Calculated properties

At the r2SCAN+D3(BJ)-ATM level, C2N2S (Pbca) (+3% biaxial strain in the (100) plane, other dimensions held) shows a theoretical VBM–CBM gap of 4.1 eV.
According to PBEsol, BGaP2 (#160) has an E_f of -0.2 eV/atom.
According to r2SCAN+rVV10, AlFeRh2 (#123) has an E_f of -0.7 eV/atom.
At the r2SCAN level, RuZrN2 (C2/m) shows a theoretical lowest direct bandgap of 0.756 eV.
At the PBEsol level, Ag2Ir4MoTi (#115) shows a density of states within about 0.2 eV of the Fermi energy of 0.682 states/eV per atom.
At the r2SCAN level, IGZO (#160) (+0.5% biaxial strain in the (10-10) plane) shows an average volume per atom of 12 Å3/atom.
At the OFR2 level, Cu8Ge (#139) (remark: doubtful: it includes the strain energy of another functional's geometry) shows an E_f of 0.0 eV/atom.
At the r2SCAN level, CdS2Zn (#115) (+0.8% biaxial strain in the (110) plane) shows a theoretical lowest direct bandgap of 1.929 eV.